Q: What does DFT-r2SCAN give for a neutral Co-on-Al antisite (next to 6 Al, 3 Co and 3 Cu) in IrCoCu2Al6 (P3m1) (40-atom cell, from the pure elements)?
A: The formation energy E_f is 1.49 eV.

Task: estimate the DFT-r2SCAN result for a neutral Ga antisite on the Al site in tetragonal BaGaAl (P4/nmm, tetragonal) (24-atom cell, from the pure elements).
Answer: formation energy E_f -0.11 eV

Q: What does DFT-r2SCAN give for a neutral missing Nb atom in orthorhombic VNbO₄ (Pmma, orthorhombic) (24-atom cell, from the pure elements)?
A: The formation energy E_f is 3.87 eV.

Q: What does DFT-r2SCAN give for a neutral O interstitial in orthorhombic GeO₂ (Pna2₁, orthorhombic) (24-atom cell, O-rich)?
A: The formation energy E_f is 1.91 eV.

Task: estimate the PET-OMat-S (machine-learned potential) result for a neutral missing C atom in hexagonal Ti₄SiC₂Sb (P6̄m2, hexagonal) (32-atom cell, from the pure elements).
Answer: formation energy E_f 2.80 eV

Task: estimate the DFT-r2SCAN result for a neutral Y antisite on the Ba site (site 1 of 2) in trigonal Ba₃YSb₂O₉ (P3̄m1, trigonal) (30-atom cell, from the pure elements) (remark: doubtful: the cell's symmetry or starting geometry may have kept it from a lower structure).
Answer: formation energy E_f 2.14 eV

Task: estimate the AM05 result for a neutral Pb vacancy (next to 2 S and 4 Te) in Pb6STe5 (P-1) (24-atom cell, from the pure elements) (remark: doubtful: it includes the strain energy of another functional's geometry).
Answer: formation energy E_f 1.90 eV

Q: What does DFT-HSE06 give for a neutral Sr interstitial in rhombohedral Sr₃MoO₆ (R3̄, rhombohedral) (40-atom cell, from the pure elements)?
A: The formation energy E_f is 0.19 eV.

Q: What does SevenNet-l3i5 (machine-learned potential) give for a neutral P antisite on the In site in tetragonal Pt₄InP (P4/mmm, tetragonal) (24-atom cell, from the pure elements)?
A: The formation energy E_f is 0.83 eV.

Task: estimate the DFT-PBEsol result for a neutral Li vacancy (next to 4 Ga and 4 Li) in Li2RhGa (F-43m) (32-atom cell, from the pure elements).
Answer: formation energy E_f 1.08 eV

Task: estimate the rev-vdW-DF2 result for a neutral Ti-on-Ta antisite in TiTa2NbMo4 (R-3m) (32-atom cell, from the pure elements) (remark: doubtful: it includes the strain energy of another functional's geometry).
Answer: formation energy E_f 0.36 eV

Q: What does DFT-r2SCAN give for a neutral Sn antisite on the Rh site in trigonal La₃Rh₂PtSn₃ (P31m, trigonal) (27-atom cell, from the pure elements)?
A: The formation energy E_f is 0.91 eV.

Task: estimate the DFT-HSE06 result for a neutral Al vacancy (site 3 of 3) in RuCo2Ni3Al6 (I4mm) (24-atom cell, from the pure elements) (remark: doubtful: it includes the strain energy of another functional's geometry).
Answer: formation energy E_f 3.71 eV

Q: What does DFT-HSE06 give for a neutral Pt-on-Mo antisite (site 5 of 5) in WMo8Pt3 (P2/m) (24-atom cell, from the pure elements) (remark: doubtful: it includes the strain energy of another functional's geometry)?
A: The formation energy E_f is -0.95 eV.

Q: What does DFT-PBEsol give for a neutral missing C atom (next to 6 W) in trigonal Ta₃W₃C₂N₄ (P3m1, trigonal) (48-atom cell, from the pure elements)?
A: The formation energy E_f is 2.29 eV.

Task: estimate the DFT-r2SCAN result for a neutral missing O atom in tetragonal Sc₂BiO (P4/nmm, tetragonal) (32-atom cell, from the pure elements).
Answer: formation energy E_f 6.05 eV

Q: What does SevenNet-0 (machine-learned potential) give for a neutral Ir vacancy (site 1 of 3) in La2Ir4CoAs3 (P-4m2) (30-atom cell, from the pure elements)?
A: The formation energy E_f is 0.57 eV.

Q: What does PBEsol+D3(BJ) give for a neutral Ba interstitial in cubic NaBa₄B₃N₆ (Im3̄m, cubic) (28-atom cell, from the pure elements) (remark: doubtful: it includes the strain energy of another functional's geometry)?
A: The formation energy E_f is 3.78 eV.

Q: What does DFT-HSE06 give for a neutral missing Pd atom in monoclinic Ba₂Pd₆BAs (C2/m, monoclinic) (30-atom cell, from the pure elements) (remark: doubtful: it includes the strain energy of another functional's geometry)?
A: The formation energy E_f is 1.10 eV.

Task: estimate the MACE-MPA-0 (machine-learned potential) result for a neutral missing Si atom in triclinic Pd₈Si₂S (P1̄, triclinic) (33-atom cell, from the pure elements) (remark: doubtful: it relaxed to a cell whose proportions differ from the given one's by over 8%).
Answer: formation energy E_f 2.53 eV

Q: What does DFT (LDA) give for a neutral missing Al atom (site 1 of 2) in monoclinic Ga₂Al₂BAs₅ (Cm, monoclinic) (30-atom cell, from the pure elements) (remark: doubtful: it includes the strain energy of another functional's geometry)?
A: The formation energy E_f is 3.60 eV.

Task: estimate the DFT-PBEsol result for a neutral missing S atom (4-fold site) in orthorhombic Cd₃ZnS₂Se₂ (Amm2, orthorhombic) (32-atom cell, from the pure elements).
Answer: formation energy E_f 1.25 eV

Q: What does TPSS give for a neutral Sn-on-Si antisite (next to 1 Ge and 3 Si) in Sn6GeSi3 (R3m) (30-atom cell, from the pure elements) (remark: doubtful: it includes the strain energy of another functional's geometry)?
A: The formation energy E_f is -0.59 eV.

Task: estimate the SevenNet-l3i5 (machine-learned potential) result for a neutral missing Sc atom (site 1 of 2) in monoclinic Sc₄InAlN₆ (P2/m, monoclinic) (24-atom cell, from the pure elements).
Answer: formation energy E_f 7.26 eV